Relaxed structures from a DFT study of a Si vacancy near the interface of nitrided SiO2 on Si(110)

They can include metastable forms and reference structures, such as a clean host or a free molecule. Learned potentials proposed many of the starting structures, and made any amorphous part.

A periodic cell (H4N8O68Si154, charge -3, net moment 1 μB), relaxed in HSE06:
234
Lattice="10.8886 0 0 0 11.5491 0 -0.726 -0.4287 31.4864" pbc="T T T"
Si 1.299 7.772 0.597
Si 2.515 5.647 0.749
Si 7.704 1.761 0.922
Si 2.788 9.53 0.936
Si 7.941 5.506 0.989
Si 6.654 7.488 1.002
Si 6.506 11.316 0.982
Si 2.33 1.894 1.125
Si 1.051 3.863 1.133
Si 7.948 9.444 1.099
Si 1.227 11.349 1.055
Si 6.466 3.699 1.219
Si 10.757 7.61 2.66
Si 9.285 1.78 2.757
Si 3.786 5.715 2.814
Si 9.318 5.712 2.87
Si 5.273 7.532 2.923
Si 5.182 11.425 2.92
Si 10.698 11.416 2.943
Si 3.761 1.778 2.998
Si 5.075 3.746 3.046
Si 10.58 3.752 2.978
Si 3.928 9.468 2.952
Si 9.332 9.488 2.97
Si 7.934 1.814 4.734
Si 1.105 7.578 4.71
Si 1.116 3.735 4.845
Si 2.472 5.672 4.798
Si 7.944 5.682 4.809
Si 2.476 9.487 4.812
Si 6.59 11.437 4.804
Si 2.457 1.797 4.925
Si 6.566 3.754 4.861
Si 6.566 7.567 4.877
Si 7.932 9.491 4.864
Si 1.112 11.422 4.89
Si 9.269 1.83 6.701
Si 9.281 5.659 6.744
Si 10.646 7.585 6.674
Si 3.854 9.496 6.731
Si 5.217 11.428 6.734
Si 3.874 1.819 6.792
Si 10.652 3.739 6.755
Si 5.207 3.77 6.791
Si 3.777 5.656 6.813
Si 5.184 7.551 6.783
Si 9.264 9.487 6.791
Si 10.613 11.427 6.785
Si 7.887 1.854 8.636
Si 1.165 3.778 8.633
Si 1.158 7.537 8.581
Si 2.492 9.49 8.646
Si 1.161 -0.112 8.652
Si 6.592 -0.118 8.656
Si 2.504 1.831 8.7
Si 7.904 5.662 8.674
Si 7.88 9.458 8.704
Si 6.479 3.782 8.766
Si 6.468 7.535 8.766
Si 2.561 5.662 8.883
Si 9.336 1.817 10.503
Si -0.172 3.723 10.549
Si 9.351 5.657 10.542
Si -0.171 7.587 10.53
Si 3.905 9.487 10.545
Si -0.211 -0.118 10.551
Si 5.22 -0.115 10.566
Si 3.913 1.84 10.596
Si 9.336 9.495 10.561
Si 5.013 3.931 10.662
Si 5.013 7.405 10.669
Si 3.23 5.686 11.503
Si 1.385 3.92 12.309
Si 1.393 7.409 12.303
Si 7.967 1.81 12.404
Si 6.606 3.724 12.382
Si 7.952 5.672 12.44
Si 6.6 7.61 12.399
Si 2.505 9.495 12.421
Si 1.188 -0.11 12.452
Si 6.628 -0.114 12.473
Si 2.501 1.833 12.47
Si 7.981 9.505 12.476
Si 3.936 5.675 13.977
Si -0.143 3.75 14.143
Si -0.083 7.556 14.225
Si -0.197 -0.112 14.335
Si 9.365 1.823 14.287
Si 5.255 3.75 14.282
Si 9.384 5.664 14.319
Si 5.287 7.581 14.328
Si 3.945 9.526 14.302
Si 5.304 -0.116 14.435
Si 3.919 1.803 14.381
Si 9.409 9.48 14.353
Si 2.597 5.635 15.938
Si 1.177 3.769 16.053
Si 1.326 7.59 16.119
Si 2.456 1.827 16.249
Si 8.002 1.807 16.217
Si 6.631 3.701 16.15
Si 7.967 5.651 16.229
Si 6.728 7.638 16.187
Si 2.57 9.57 16.191
Si 1.121 -0.121 16.279
Si 6.669 -0.157 16.414
Si 8.13 9.512 16.352
Si 3.963 5.647 17.837
Si 5.244 7.578 17.941
Si 5.26 3.721 18.018
Si -0.11 3.795 17.977
Si 9.475 5.715 18.005
Si 9.378 1.892 18.105
Si 0.055 7.505 18.06
Si 3.775 1.785 18.18
Si 3.816 9.4 18.165
Si -0.216 -0.053 18.251
Si 5.126 -0.092 18.287
Si 9.533 9.388 18.298
H 8.542 1.983 19.338
O 0.94 3.982 19.263
O 6.335 4.007 19.281
O 3.237 5.822 19.332
O 2.788 8.943 19.41
O 5.901 7.503 19.455
O 0.717 0.253 19.586
O 9.112 5.93 19.64
N 0.689 7.108 19.709
O 8.674 9.039 19.688
O 5.641 0.393 19.851
N 3.177 1.414 19.861
Si 1.883 8.093 20.464
Si 1.676 1.058 20.587
Si 10.318 6.354 20.663
Si 4.627 1.284 20.79
Si 1.061 3.927 20.87
Si 5.995 4.038 20.858
Si 3.464 5.696 20.925
Si 5.927 7.138 21.008
O 4.969 2.835 21.106
Si 8.567 8.461 21.192
O 0.932 2.359 21.254
N 5.198 5.551 21.277
O 2.52 4.457 21.382
O 7.447 7.323 21.449
O 1.132 9.235 21.359
N -0.201 4.904 21.568
N 2.864 7.178 21.614
O 9.852 7.575 21.643
O 7.326 3.575 21.686
O 1.998 0.123 21.865
O 5.196 8.28 21.91
O 8.3 9.764 22.105
O 4.677 0.661 22.288
O 8.249 0.917 22.286
Si 1.735 10.222 22.472
Si 7.809 2.434 22.748
Si 3.822 8.117 22.731
O 3.107 9.541 23.002
Si 10.009 4.525 23.112
Si 8.057 11.022 23.056
O 9.18 3.116 23.314
O 8.972 5.665 23.618
Si 5.527 0.75 23.655
O 6.499 2.095 23.711
O 0.722 10.4 23.695
O 6.559 11.043 23.688
O 0.445 4.486 24.064
O 4.206 7.565 24.221
O 9.085 10.848 24.286
O 6.717 6.81 24.528
O 4.448 0.65 24.879
Si 8.139 6.132 24.927
Si -0.33 10.594 24.87
Si 5.292 6.984 25.274
Si 0.882 5.155 25.455
O 0.757 6.788 25.455
O 0.027 0.366 25.744
O 4.747 5.55 25.725
O 9.013 7.259 25.683
H 7.87 4.984 25.802
O -0.243 9.273 25.809
O 2.349 4.604 25.868
Si -0.41 7.704 26.168
Si 4.146 -0.065 26.304
O 5.019 10.153 26.351
O -0.274 4.7 26.497
Si 3.778 4.7 26.659
O 5.52 7.754 26.696
O 2.628 11.018 26.706
O 4.632 3.338 26.888
Si -0.449 0.752 27.24
O 8.962 0.098 27.399
O 4.665 0.867 27.5
O -0.478 2.331 27.506
Si 5.611 9.167 27.469
O 7.139 9.628 27.723
O -0.337 7.485 27.768
Si -0.228 3.881 27.873
Si 4.813 2.324 28.142
O 3.5 5.335 28.123
Si 1.905 10.696 28.143
O 0.624 0.112 28.274
O 1.471 9.161 28.407
Si 8.189 10.643 28.406
O 1.223 4.122 28.515
O 9.557 4.491 28.882
O 4.774 9.181 28.882
O 6.169 2.277 29.015
Si 0.64 7.878 28.997
O 3.61 2.723 29.119
O 9.33 9.737 29.087
Si 2.255 5.193 29.167
O 1.671 6.679 29.255
O 2.962 11.02 29.338
O 7.413 0.004 29.483
O 8.56 2.378 29.848
Si 7.214 1.518 30.037
Si 3.972 9.969 30.082
Si 9.095 3.832 30.291
N -0.136 8.025 30.536
H 2.674 0.977 30.553
Si 9.649 9.342 30.62
Si 3.395 3.106 30.681
N 2.599 4.646 30.747
O 8.036 4.792 31.04
O 4.968 10.826 31.008
O 3.065 9.051 31.064
N 2.587 1.73 31.225
O -0.52 3.535 31.206
O 4.839 3.353 31.332
H 5.064 7.111 31.273
O 8.251 8.945 31.293
O -0.579 10.659 31.299

A periodic cell (H4N8O68Si154, charge -4), relaxed in HSE06:
234
Lattice="10.8886 0 0 0 11.5491 0 -0.726 -0.4287 31.4864" pbc="T T T"
Si 1.322 7.775 0.605
Si 2.545 5.655 0.743
Si 7.731 1.769 0.916
Si 2.816 9.531 0.939
Si 7.979 5.513 0.992
Si 6.693 7.495 0.99
Si 6.534 11.323 0.982
Si 1.264 11.357 1.049
Si 2.372 1.9 1.127
Si 1.086 3.864 1.135
Si 7.98 9.456 1.099
Si 6.497 3.711 1.209
Si 9.321 1.784 2.75
Si 10.789 7.616 2.668
Si 3.818 5.722 2.796
Si 9.355 5.715 2.871
Si 5.312 7.534 2.907
Si 3.967 9.469 2.947
Si 5.219 11.429 2.922
Si 10.737 11.422 2.935
Si 3.802 1.784 2.997
Si 5.111 3.754 3.035
Si 10.618 3.755 2.982
Si 9.368 9.498 2.967
Si 7.975 1.816 4.728
Si 1.148 7.579 4.715
Si 1.159 3.742 4.849
Si 6.606 3.756 4.849
Si 2.521 5.676 4.781
Si 7.983 5.687 4.809
Si 2.518 9.488 4.807
Si 6.628 11.44 4.809
Si 2.5 1.805 4.922
Si 6.604 7.575 4.863
Si 7.973 9.495 4.864
Si 1.165 11.426 4.876
Si 9.332 1.829 6.686
Si 9.335 5.663 6.736
Si 10.705 7.582 6.695
Si 3.888 9.493 6.733
Si 5.244 11.431 6.735
Si 3.91 1.83 6.795
Si 10.71 3.748 6.774
Si 5.249 3.78 6.777
Si 3.804 5.66 6.799
Si 5.224 7.549 6.766
Si 9.323 9.493 6.782
Si 10.669 11.428 6.767
Si 7.928 1.844 8.601
Si 1.257 3.84 8.642
Si 7.93 5.666 8.639
Si 1.249 7.484 8.596
Si 1.199 -0.108 8.65
Si 6.611 -0.117 8.664
Si 2.53 1.847 8.705
Si 6.539 3.759 8.742
Si 6.522 7.562 8.743
Si 2.517 9.482 8.652
Si 7.92 9.47 8.675
Si 2.773 5.667 8.978
Si -0.205 -0.114 10.537
Si 9.343 1.823 10.494
Si -0.166 3.74 10.513
Si 4.983 4.114 10.521
Si 9.345 5.663 10.531
Si 4.969 7.209 10.526
Si -0.165 7.581 10.505
Si 3.966 9.398 10.521
Si 5.183 -0.12 10.555
Si 3.98 1.923 10.567
Si 9.343 9.495 10.555
Si 2.771 5.67 11.957
Si 6.546 3.745 12.284
Si 6.535 7.587 12.296
Si 1.199 -0.109 12.43
Si 6.613 -0.114 12.444
Si 2.527 1.839 12.433
Si 7.928 1.834 12.38
Si 1.251 3.843 12.39
Si 7.919 5.673 12.421
Si 1.248 7.486 12.399
Si 2.522 9.485 12.389
Si 7.938 9.482 12.453
Si 3.869 5.668 14.104
Si -0.244 3.73 14.211
Si 5.228 3.748 14.229
Si -0.215 -0.111 14.315
Si 9.299 1.797 14.289
Si 9.317 5.669 14.327
Si -0.189 7.588 14.297
Si 5.256 7.581 14.269
Si 3.919 9.526 14.296
Si 5.284 -0.117 14.415
Si 3.898 1.802 14.371
Si 9.338 9.511 14.359
Si 2.527 5.632 16.027
Si 6.577 3.705 16.129
Si 1.127 3.753 16.081
Si 1.276 7.604 16.146
Si 2.427 1.823 16.241
Si 7.945 1.801 16.222
Si 7.914 5.652 16.24
Si 6.672 7.637 16.161
Si 2.544 9.569 16.194
Si 1.089 -0.124 16.273
Si 6.612 -0.157 16.421
Si 8.07 9.52 16.36
Si 3.913 5.649 17.877
Si 5.208 7.572 17.937
Si 5.217 3.723 18.013
Si -0.157 3.789 17.999
Si 9.43 5.714 18.015
Si 9.327 1.887 18.11
Si 0.007 7.51 18.076
Si -0.253 -0.051 18.243
Si 3.738 1.786 18.178
Si 3.783 9.393 18.175
Si 5.081 -0.094 18.291
Si 9.483 9.392 18.303
O 0.904 3.982 19.28
O 6.3 4.005 19.279
H 8.498 1.957 19.35
O 3.203 5.831 19.377
O 5.895 7.482 19.444
O 2.762 8.93 19.428
O 0.679 0.26 19.585
O 9.073 5.928 19.657
N 0.652 7.104 19.722
O 8.636 9.053 19.707
O 5.602 0.394 19.856
N 3.14 1.427 19.868
Si 1.852 8.081 20.475
Si 1.64 1.061 20.586
Si 10.283 6.351 20.673
Si 4.591 1.29 20.79
Si 1.032 3.924 20.885
Si 5.969 4.039 20.856
Si 3.435 5.691 20.962
Si 5.899 7.139 21
O 4.943 2.838 21.116
Si 8.538 8.464 21.205
O 0.897 2.356 21.268
N 5.175 5.551 21.293
O 2.49 4.448 21.412
O 1.101 9.228 21.366
O 7.411 7.335 21.467
N -0.229 4.904 21.581
N 2.825 7.172 21.646
O 7.305 3.575 21.681
O 9.818 7.571 21.655
O 1.969 0.121 21.86
O 5.154 8.289 21.884
O 8.289 9.763 22.131
O 4.647 0.665 22.29
O 8.234 0.92 22.293
Si 1.706 10.222 22.469
Si 7.787 2.439 22.746
Si 3.796 8.125 22.733
O 3.079 9.548 23.007
Si 9.99 4.525 23.123
Si 8.041 11.029 23.069
O 9.154 3.12 23.324
O 8.96 5.667 23.634
Si 5.504 0.755 23.651
O 6.476 2.1 23.707
O 0.689 10.404 23.687
O 6.538 11.049 23.688
O 0.431 4.48 24.069
O 4.206 7.588 24.222
O 9.062 10.867 24.307
O 6.716 6.831 24.526
O 4.432 0.655 24.878
Si 8.129 6.143 24.938
Si -0.346 10.601 24.874
Si 5.291 7 25.27
O 0.75 6.793 25.445
Si 0.88 5.159 25.452
O 0.036 0.37 25.742
O 4.75 5.559 25.706
O 9.009 7.265 25.693
H 7.848 5.001 25.818
O -0.252 9.277 25.809
O 2.354 4.614 25.852
Si -0.411 7.708 26.171
Si 4.15 -0.062 26.305
O 5.042 10.166 26.347
O -0.268 4.708 26.501
Si 3.785 4.705 26.644
O 5.521 7.763 26.694
O 2.638 11.008 26.706
O 4.642 3.343 26.869
Si -0.434 0.755 27.241
O 8.977 0.102 27.395
O 4.667 0.876 27.494
O -0.461 2.335 27.498
Si 5.628 9.176 27.468
O 7.16 9.627 27.715
O -0.329 7.489 27.767
Si -0.207 3.883 27.875
Si 4.831 2.334 28.131
O 3.517 5.344 28.105
Si 1.919 10.694 28.148
O 0.642 0.118 28.271
O 1.481 9.161 28.398
Si 8.206 10.646 28.406
O 1.252 4.117 28.496
O 9.589 4.493 28.89
O 4.793 9.191 28.876
O 6.194 2.283 28.988
Si 0.652 7.878 28.998
O 3.634 2.739 29.11
O 9.353 9.745 29.081
Si 2.276 5.193 29.157
O 1.683 6.676 29.232
O 2.978 11.019 29.336
O 7.423 0.01 29.47
O 8.579 2.381 29.829
Si 7.23 1.527 30.031
Si 3.992 9.972 30.086
Si 9.125 3.825 30.297
N -0.115 8.03 30.534
H 2.716 0.987 30.553
Si 9.68 9.355 30.619
Si 3.429 3.119 30.677
N 2.625 4.653 30.732
O 8.072 4.791 31.039
O 4.988 10.83 31.005
O 3.086 9.045 31.054
N 2.627 1.742 31.221
O -0.49 3.511 31.202
H 5.12 7.117 31.247
O 4.879 3.372 31.31
O 8.278 8.97 31.285
O -0.534 10.671 31.281

A periodic cell (H4N8O68Si154, charge -2), relaxed in HSE06:
234
Lattice="10.8886 0 0 0 11.5491 0 -0.726 -0.4287 31.4864" pbc="T T T"
Si 1.286 7.779 0.594
Si 2.494 5.651 0.758
Si 7.688 1.764 0.927
Si 2.772 9.538 0.937
Si 7.919 5.51 0.989
Si 6.629 7.49 1.008
Si 6.49 11.32 0.983
Si 2.306 1.898 1.125
Si 1.03 3.869 1.135
Si 7.928 9.445 1.1
Si 1.206 11.352 1.059
Si 6.45 3.699 1.228
Si 10.739 7.614 2.656
Si 9.265 1.785 2.762
Si 3.769 5.716 2.836
Si 9.298 5.717 2.87
Si 5.25 7.537 2.932
Si 5.163 11.43 2.921
Si 10.676 11.42 2.948
Si 3.737 1.78 3
Si 10.558 3.758 2.978
Si 3.906 9.476 2.957
Si 9.314 9.49 2.971
Si 5.056 3.746 3.056
Si 7.914 1.82 4.738
Si 1.081 7.585 4.707
Si 1.092 3.737 4.845
Si 2.444 5.677 4.822
Si 7.923 5.687 4.808
Si 2.451 9.494 4.814
Si 6.572 11.442 4.802
Si 2.433 1.799 4.927
Si 6.546 3.76 4.868
Si 6.547 7.571 4.88
Si 7.911 9.495 4.864
Si 1.081 11.428 4.898
Si 9.237 1.843 6.711
Si 10.624 3.746 6.748
Si 9.255 5.665 6.744
Si 10.617 7.591 6.664
Si 3.836 9.504 6.727
Si 5.202 11.433 6.73
Si 3.856 1.821 6.789
Si 5.184 3.774 6.797
Si 3.765 5.665 6.842
Si 5.165 7.56 6.788
Si 9.233 9.488 6.797
Si 10.581 11.434 6.796
Si 7.855 1.868 8.649
Si 1.132 3.764 8.626
Si 1.124 7.562 8.569
Si 2.48 9.5 8.642
Si 1.144 -0.107 8.65
Si 6.577 -0.112 8.65
Si 2.492 1.83 8.697
Si 7.887 5.669 8.681
Si 7.855 9.459 8.715
Si 6.44 3.807 8.779
Si 6.437 7.53 8.774
Si 2.487 5.669 8.897
Si -0.221 -0.113 10.548
Si 9.317 1.815 10.5
Si -0.196 3.718 10.538
Si 9.341 5.661 10.542
Si -0.192 7.599 10.515
Si 3.893 9.515 10.541
Si 5.232 -0.108 10.568
Si 3.896 1.823 10.598
Si 9.321 9.508 10.561
Si 4.996 3.905 10.716
Si 5.002 7.444 10.71
Si 3.248 5.694 11.486
Si 1.415 7.442 12.247
Si 1.401 3.889 12.262
Si 7.972 1.808 12.407
Si 6.617 3.724 12.404
Si 7.957 5.678 12.444
Si 6.612 7.62 12.418
Si 2.517 9.52 12.424
Si 1.172 -0.108 12.452
Si 6.629 -0.11 12.482
Si 2.51 1.811 12.479
Si 7.988 9.515 12.481
Si 3.978 5.677 13.964
Si -0.108 3.77 14.133
Si -0.044 7.537 14.21
Si -0.191 -0.11 14.34
Si 9.387 1.835 14.274
Si 5.27 3.744 14.299
Si 9.399 5.666 14.312
Si 5.303 7.595 14.342
Si 3.953 9.534 14.308
Si 9.435 9.472 14.339
Si 5.314 -0.112 14.442
Si 3.925 1.803 14.392
Si 2.615 5.637 15.922
Si 1.196 3.773 16.052
Si 1.346 7.591 16.117
Si 8.028 1.817 16.211
Si 6.652 3.705 16.16
Si 7.987 5.654 16.228
Si 6.747 7.64 16.195
Si 2.578 9.576 16.193
Si 1.128 -0.118 16.282
Si 2.467 1.827 16.257
Si 8.157 9.506 16.343
Si 6.698 -0.154 16.407
Si 3.988 5.649 17.829
Si 5.26 7.585 17.945
Si 5.278 3.721 18.024
Si -0.097 3.801 17.977
Si 9.493 5.721 18.006
Si 9.393 1.898 18.105
Si 0.073 7.507 18.061
Si 3.79 1.786 18.185
Si 3.829 9.406 18.164
Si 5.149 -0.088 18.289
Si -0.206 -0.049 18.257
Si 9.549 9.389 18.3
H 8.544 1.996 19.328
O 0.952 3.988 19.256
O 6.352 4.01 19.28
O 3.249 5.823 19.314
O 2.797 8.951 19.399
O 5.909 7.514 19.457
O 0.733 0.256 19.581
O 9.128 5.936 19.634
N 0.703 7.115 19.704
O 8.684 9.036 19.678
O 5.658 0.398 19.847
N 3.192 1.408 19.857
Si 1.896 8.104 20.463
Si 1.69 1.061 20.589
Si 10.332 6.36 20.664
Si 4.642 1.285 20.793
Si 1.071 3.933 20.868
Si 6.007 4.042 20.86
Si 3.475 5.702 20.912
Si 5.939 7.142 21.011
O 4.976 2.839 21.093
O 0.945 2.364 21.244
Si 8.575 8.466 21.19
N 5.207 5.555 21.266
O 2.532 4.464 21.368
O 7.462 7.321 21.441
O 1.144 9.245 21.355
N -0.191 4.909 21.566
N 2.881 7.186 21.601
O 9.866 7.585 21.636
O 7.334 3.577 21.687
O 2.008 0.128 21.866
O 5.212 8.282 21.913
O 8.299 9.772 22.09
O 4.69 0.665 22.288
O 8.255 0.921 22.285
Si 1.745 10.227 22.477
Si 3.834 8.12 22.732
Si 7.818 2.437 22.753
O 3.12 9.544 22.996
Si 10.014 4.532 23.114
Si 8.062 11.025 23.054
O 9.19 3.12 23.311
O 8.974 5.672 23.612
Si 5.535 0.753 23.662
O 6.506 2.1 23.713
O 0.737 10.405 23.702
O 6.567 11.046 23.69
O 0.449 4.496 24.064
O 4.21 7.563 24.219
O 9.095 10.841 24.275
O 6.716 6.806 24.532
O 4.452 0.655 24.881
Si 8.142 6.134 24.926
Si -0.323 10.597 24.872
Si 5.292 6.985 25.279
Si 0.881 5.159 25.462
O 0.76 6.792 25.462
O 0.019 0.372 25.746
O 4.739 5.556 25.735
O 9.016 7.265 25.678
H 7.881 4.983 25.799
O -0.238 9.277 25.814
O 2.344 4.603 25.88
Si -0.409 7.709 26.17
Si 4.139 -0.058 26.306
O 5.01 10.158 26.355
O -0.278 4.703 26.498
Si 3.771 4.707 26.672
O 5.516 7.76 26.698
O 2.621 11.025 26.709
O 4.629 3.348 26.903
Si -0.458 0.758 27.242
O 8.951 0.104 27.403
O 4.655 0.873 27.505
O -0.489 2.336 27.514
Si 5.602 9.171 27.472
O 7.127 9.634 27.731
O -0.341 7.489 27.771
Si -0.241 3.887 27.877
O 3.487 5.34 28.136
Si 1.895 10.703 28.144
Si 4.801 2.328 28.151
O 0.613 0.116 28.277
O 1.465 9.168 28.417
Si 8.179 10.649 28.409
O 1.205 4.131 28.533
O 9.538 4.497 28.881
O 4.761 9.186 28.886
O 6.152 2.28 29.033
Si 0.631 7.885 29.001
O 3.595 2.727 29.129
O 9.318 9.741 29.092
Si 2.241 5.2 29.178
O 1.661 6.687 29.277
O 2.949 11.029 29.343
O 7.408 0.007 29.493
O 8.548 2.384 29.862
Si 7.204 1.521 30.042
Si 3.959 9.977 30.082
Si 9.077 3.844 30.29
N -0.15 8.031 30.542
H 2.649 0.98 30.555
Si 9.63 9.344 30.624
Si 3.376 3.107 30.688
N 2.584 4.651 30.763
O 8.015 4.801 31.043
O 4.954 10.833 31.012
O 3.054 9.063 31.073
N 2.565 1.731 31.23
O -0.54 3.557 31.212
H 5.031 7.113 31.285
O 8.234 8.938 31.301
O -0.607 10.659 31.314
O 4.815 3.351 31.351

A periodic cell (H4N8O68Si154, charge -1, net moment 1 μB), relaxed in HSE06:
234
Lattice="10.8886 0 0 0 11.5491 0 -0.726 -0.4287 31.4864" pbc="T T T"
Si 1.327 7.78 0.592
Si 2.527 5.65 0.756
Si 7.73 1.762 0.913
Si 2.818 9.534 0.931
Si 7.969 5.506 0.991
Si 6.68 7.484 0.996
Si 6.532 11.318 0.977
Si 1.256 11.351 1.048
Si 2.363 1.893 1.123
Si 1.078 3.858 1.142
Si 7.968 9.444 1.103
Si 6.498 3.699 1.22
Si 10.791 7.609 2.667
Si 9.312 1.782 2.751
Si 3.817 5.71 2.843
Si 9.354 5.712 2.87
Si 5.301 7.531 2.915
Si 5.222 11.423 2.927
Si 10.727 11.418 2.937
Si 3.797 1.774 2.998
Si 5.106 3.741 3.046
Si 10.61 3.752 2.992
Si 3.962 9.47 2.95
Si 9.365 9.487 2.97
Si 7.979 1.816 4.737
Si 1.137 7.581 4.723
Si 6.606 3.753 4.846
Si 2.495 5.671 4.839
Si 7.983 5.681 4.804
Si 2.508 9.488 4.803
Si 6.635 11.435 4.812
Si 2.49 1.794 4.919
Si 1.148 3.729 4.861
Si 6.606 7.566 4.856
Si 7.978 9.486 4.87
Si 1.147 11.422 4.877
Si 9.322 1.827 6.702
Si 9.329 5.657 6.735
Si 10.696 7.574 6.7
Si 3.877 9.502 6.721
Si 5.245 11.426 6.728
Si 3.898 1.813 6.788
Si 10.702 3.748 6.781
Si 5.243 3.752 6.767
Si 5.223 7.571 6.755
Si 9.32 9.492 6.794
Si 10.663 11.428 6.774
Si 3.848 5.658 6.854
Si 7.936 1.814 8.625
Si 2.521 9.503 8.64
Si 1.18 -0.111 8.657
Si 6.588 -0.119 8.663
Si 2.533 1.821 8.698
Si 1.171 3.745 8.709
Si 6.581 3.757 8.678
Si 7.963 5.662 8.656
Si 1.173 7.569 8.65
Si 6.581 7.566 8.668
Si 7.939 9.499 8.696
Si 2.542 5.66 8.923
Si 9.342 1.798 10.512
Si -0.186 -0.117 10.556
Si 5.217 -0.114 10.587
Si 3.874 1.823 10.627
Si -0.188 3.711 10.605
Si 5.226 3.756 10.608
Si 9.35 5.644 10.554
Si -0.195 7.58 10.567
Si 5.235 7.576 10.597
Si 3.876 9.5 10.561
Si 9.349 9.516 10.579
Si 3.891 5.677 11.057
Si 7.986 1.765 12.415
Si 6.676 3.694 12.42
Si 1.251 3.951 12.435
Si 6.673 7.641 12.426
Si 2.486 9.47 12.45
Si 1.179 -0.102 12.465
Si 6.601 -0.114 12.494
Si 2.456 1.882 12.501
Si 7.968 5.673 12.457
Si 1.19 7.486 12.46
Si 8.003 9.548 12.493
Si 3.908 5.688 13.748
Si -0.255 3.709 14.211
Si 5.205 3.746 14.218
Si 9.301 1.781 14.336
Si -0.215 7.587 14.343
Si 5.253 7.594 14.264
Si 3.917 9.536 14.311
Si -0.204 -0.11 14.358
Si 5.271 -0.108 14.446
Si 3.877 1.803 14.388
Si 9.324 5.651 14.377
Si 9.348 9.531 14.41
Si 2.552 5.642 15.8
Si 6.551 3.724 16.127
Si 1.141 3.775 16.051
Si 1.294 7.592 16.138
Si 7.911 1.808 16.229
Si 6.664 7.632 16.156
Si 2.537 9.571 16.194
Si 1.099 -0.114 16.297
Si 2.421 1.838 16.259
Si 7.897 5.654 16.258
Si 6.594 -0.153 16.445
Si 8.049 9.525 16.376
Si 3.927 5.652 17.772
Si 5.194 7.586 17.919
Si 5.197 3.714 18.005
Si -0.151 3.808 17.974
Si 9.424 5.719 18.02
Si 9.326 1.909 18.091
Si 0.015 7.501 18.074
Si 3.719 1.788 18.198
Si 3.767 9.403 18.174
Si 5.06 -0.091 18.309
Si -0.266 -0.04 18.251
Si 9.487 9.39 18.305
O 6.292 4.003 19.238
H 8.513 2.008 19.337
O 0.883 3.977 19.259
O 3.181 5.828 19.256
O 5.905 7.487 19.398
O 2.717 8.95 19.384
O 0.657 0.279 19.58
O 9.073 5.926 19.646
N 0.639 7.11 19.708
O 8.646 9.045 19.692
O 5.585 0.389 19.855
N 3.126 1.417 19.864
Si 1.833 8.099 20.462
Si 1.624 1.065 20.597
Si 10.275 6.356 20.679
Si 4.579 1.29 20.802
Si 5.966 4.041 20.826
Si 1.021 3.934 20.87
Si 3.427 5.704 20.862
Si 5.899 7.142 20.963
O 4.931 2.844 21.069
N 5.161 5.558 21.211
Si 8.53 8.473 21.205
O 0.891 2.368 21.26
O 2.495 4.461 21.327
O 7.411 7.329 21.428
O 1.085 9.239 21.352
O 7.296 3.576 21.648
N -0.228 4.915 21.575
N 2.835 7.178 21.573
O 9.814 7.582 21.647
O 5.152 8.294 21.833
O 1.953 0.118 21.857
O 8.263 9.778 22.105
O 4.634 0.681 22.297
O 8.227 0.93 22.281
Si 1.697 10.217 22.473
Si 7.781 2.449 22.734
Si 3.801 8.117 22.694
O 3.078 9.534 22.97
Si 9.989 4.536 23.128
Si 8.034 11.04 23.063
O 9.145 3.136 23.304
O 8.965 5.685 23.628
Si 5.5 0.773 23.659
O 6.467 2.121 23.69
O 0.696 10.39 23.7
O 6.533 11.067 23.685
O 0.43 4.485 24.069
O 4.21 7.566 24.173
O 9.065 10.857 24.287
O 6.714 6.828 24.521
O 4.43 0.677 24.887
Si 8.125 6.139 24.939
Si -0.352 10.594 24.878
Si 5.282 7 25.253
Si 0.878 5.159 25.458
O 0.745 6.792 25.452
O 0.022 0.364 25.747
O 4.734 5.569 25.709
O 9.001 7.253 25.714
H 7.845 4.982 25.799
O -0.266 9.274 25.82
O 2.346 4.61 25.871
Si -0.418 7.703 26.177
Si 4.148 -0.045 26.312
O 5.046 10.189 26.349
O -0.266 4.702 26.511
Si 3.778 4.716 26.655
O 5.496 7.777 26.673
O 2.639 11.016 26.721
O 4.645 3.361 26.89
Si -0.442 0.752 27.245
O 8.966 0.103 27.409
O 4.66 0.887 27.512
O -0.465 2.33 27.519
Si 5.618 9.18 27.456
O 7.151 9.618 27.727
O -0.321 7.485 27.778
Si -0.21 3.879 27.882
Si 4.827 2.345 28.139
O 3.505 5.35 28.123
Si 1.913 10.699 28.154
O 0.628 0.108 28.281
O 1.49 9.162 28.426
Si 8.196 10.639 28.405
O 1.238 4.119 28.537
O 9.583 4.492 28.901
O 4.784 9.198 28.875
O 6.185 2.288 29.016
Si 0.657 7.878 29.002
O 3.633 2.75 29.129
O 9.338 9.738 29.096
Si 2.27 5.196 29.174
O 1.68 6.678 29.289
O 2.964 11.029 29.358
O 7.418 -0.001 29.488
O 8.58 2.374 29.859
Si 7.23 1.519 30.021
Si 3.989 9.979 30.077
Si 9.116 3.828 30.298
H 2.707 0.987 30.556
N -0.117 8.031 30.55
Si 9.668 9.348 30.622
Si 3.423 3.119 30.688
N 2.62 4.655 30.767
O 4.983 10.829 31.018
O 8.061 4.791 31.051
O 3.099 9.052 31.074
N 2.63 1.734 31.237
O -0.514 3.525 31.236
O 4.865 3.372 31.346
H 5.085 7.105 31.271
O 8.279 8.943 31.313
O -0.561 10.663 31.309
